DFT results

[r²SCAN] (01-12)-oriented rhombohedral Sr₃LiSbO₆ surface [R-3c], terminated by a half-occupied layer of LiSr, with O beneath, from the bulk band edges: conduction band minimum below the vacuum level = -0.41 eV
[r²SCAN] (100)-oriented orthorhombic ZrCa₂S₄ surface [Pbam], S-terminated, with S and Ca beneath, from the bulk band edges: conduction band minimum below the vacuum level = 4.13 eV
[r²SCAN] (10-11)-oriented rhombohedral RhMgF₆ surface [R-3], terminated by a half-occupied layer of Mg, with F beneath, from the bulk band edges: conduction band minimum below the vacuum level = 7.76 eV
[r²SCAN] (11-1)-oriented monoclinic BeAs₂ surface [C2/c], Be₃As₃-terminated, with 4 As beneath, from the bulk band edges: conduction band minimum below the vacuum level = 4.20 eV
[r²SCAN] (110)-oriented monoclinic Zr₂Sc₂O₇ surface [C2/m], O-terminated, with O and Sc beneath, from the bulk band edges: conduction band minimum below the vacuum level = 2.88 eV
[r²SCAN] (021)-oriented α-PbO2-type GeO₂ surface, O-terminated, with O and Ge beneath, from the bulk band edges: conduction band minimum below the vacuum level = 5.95 eV
[r2SCAN+rVV10] Ca2SbF [Cmce], (001) surface, ending in half a plane of Ca over F, from the bulk band edges: conduction band minimum below the vacuum level = 0.74 eV
[HSE06] (001)-oriented orthorhombic TaBa₂O₅ surface [Pnma], Ba-terminated, with O beneath, from the bulk band edges: conduction band minimum below the vacuum level = 2.82 eV
[HSE06] (001)-oriented chalcopyrite ZnSiAs₂ surface, terminated by a half-occupied layer of As, with ZnSi beneath, from the bulk band edges: conduction band minimum below the vacuum level = 3.84 eV
[HSE06] (0001)-oriented trigonal Al₂CaGe₂O₈ surface [P-3], terminated by a half-occupied layer of Ca, with 3 O beneath, from the bulk band edges: conduction band minimum below the vacuum level = 0.90 eV
[r²SCAN] (10-11)-oriented rhombohedral Zn₂GeO₄ surface [R-3], O-terminated, with Zn, Ge, O, Zn (out of ZnO) and 2 O beneath, from the bulk band edges: conduction band minimum below the vacuum level = 5.01 eV
[r2SCAN+U] (001)-oriented monoclinic MnNaCs₂F₆ surface [C2/m], terminated by a half-occupied layer of Na, with F beneath, from the bulk band edges: conduction band minimum below the vacuum level = 1.98 eV